First-principles data

Within r2SCAN, a Zn atom (bonded to 5 O; to 6 O without the defect; 3.79 Å from the defect) at an O vacancy (charge +2; the missing O was bonded to 2 Ga and 1 Zn; nearest metals Zn at 1.6 Å, Ga at 2.3 Å, Ga at 2.3 Å, Ga at 2.6 Å and Ga at 3.2 Å) in amorphous form of InGaZnO4 (remark: such values missed their lab check; a learned potential made the glass; the sign means little, as η is near 1) is found to have a C_Q(⁶⁷Zn) of 17.8 MHz and an EFG asymmetry parameter η of 0.97.